Calculated properties

cubic Y2O3, Hf_Y–H_i, charge +1, spin 1/2, on the Y site with 6 O at a mean 2.28 Å, about C1 symmetry, nucleus: Y with 6 O at 2.26 to 2.33 Å and 1 H at 2.41 Å, 2.41 Å from the atom with the most spin by DD-PBE0 on HSE06 geometries (remark: this charge is never the stable one; the isotropic part lacks core polarization) → A_iso(⁸⁹Y) 9.00 MHz, anisotropic ⁸⁹Y hyperfine parameter b (A∥ = a + 2b) -0.18 MHz
amorphous-phase Ga2O3, Ga atom (neighbours O at 1.86, 1.87, 1.90, 1.91 and 2.22 Å; nearest metal Ga at 2.86 Å; 3.27 Å from the defect) at an O vacancy (charge +2; the missing O was bonded to 3 Ga; nearest metals Ga at 1.8 Å, Ga at 2.1 Å, Ga at 2.4 Å, Ga at 2.8 Å and Ga at 3.3 Å) by r2SCAN meta-GGA (remark: not checked against measurements; a learned potential made the glass; the structure isn't a minimum in HSE06; includes a lasting rearrangement of the glass; without the cell's charged background, about 0.2 eV higher per unit of positive charge; with the core hole its sign may differ) → initial-state ΔBE(Ga 1s) vs. the Ga mean in the defect-free film 0.35 eV, initial-state contribution to the Ga 1s binding energy shift, referenced to the same atom with no defect present 0.49 eV
silicon vacancy close to the Si(001)/Al2O3 interface, 8.6 Å into the Si from interface 2, the lower (001) face of Si against Al2O3, at a site bonded to 4 Si, Fermi level at the VBM of Si, against Si by HSE06 hybrid DFT (remark: one site in one model; a nearby site is lower; a lower state of another sort isn't counted; not converged with the cell's size; not checked against measurements) → defect formation energy in charge state -2 5.83 eV
2H-AlN, point defect Au_Al, total magnetization (μB): 2 for q = 0, 1 for q = -1 by DD-r2SCAN (remark: such values missed their lab check) → luminescence band width at 0 K for capture of an electron by the defect with charge 0 0.43 eV, emission linewidth at 0 K for hole capture by the -1 charge state 0.41 eV
gaseous AlH(OMe)2, name: hydridodimethoxoaluminium by binary-encounter-Bethe (BEB) theory on G0W0 levels//ωB97X-D3(BJ) (remark: this method missed its lab check) → peak value of the total electron ionisation cross-section Q_ion 12.7 Å²
reaction Ni(iPr-amd)2* → Ni(iPr-amd)* + iPr-amd* on Al/Ni-terminated NiAl(110) precovered with 21.9 Ni per nm², 1.64 nm² cell, iPr-amd: N,N'-diisopropylacetamidinate by RPBE//rev-vdW-DF2 (remark: the barrier may be far too high, as the path may not begin at the reactant's lowest pose; the surface itself rearranges; may include the slab's own magnetism; the program warned about an electronic state; the clean surface was searched harder than the layer; it binds differently on the clean surface) → transition-state energy relative to that on the clean surface, both referenced to the gas phase -1.95 eV
amorphous In-Ga-Zn oxide (In:Ga:Zn = 1:3:6), O atom (bonded to 1 In and 2 Zn; 2.92 Å from the defect) at an O vacancy with one H 2.4 Å away (charge -1; as H on metal; the missing O was bonded to 2 In, 1 Ga and 1 Zn; the metals nearest to the vacant site are In at 1.7 Å, Ga at 1.9 Å, Zn at 2.3 Å, In at 2.6 Å and Zn at 3.4 Å) by LAK on r2SCAN geometries (remark: such values missed their lab check; a learned potential made the glass; it may ionize in a larger cell; metals trap two of the electrons, and in HSE06 such forms are almost never as stable as charge +1) → ¹⁷O quadrupole coupling C_Q (eQV_zz/h) 4.99 MHz
rock salt GaN with P on 2.08% of the anion sites, variable-cell relaxation to zero stress, Ga48PN47 supercell by DFT-LDA (remark: the same calculation in r2SCAN+rVV10 missed its lab check) → energy relative to the wurtzite-type (B4) structure 897.4 meV per formula unit